HSE06 (partly with r2SCAN force constants) + T-matrix and Boltzmann transport gives In on Si's site in 4H-SiC in P63mc (4H polytype, hexagonal (h) Si site, charge -1, no free-carrier scattering, averaged over directions) (remark: the same calculation in r2SCAN missed its lab check on dopants that give free carriers; the defect's scattering is probably a little low; rough, as it's largely extrapolated to long waves; from a small supercell, whose images affect the defect strongly) a lattice thermal conductivity (LTC) with 1 × 10^21 defects/cm^3 at T = 300 K of 60.7 W m⁻¹ K⁻¹.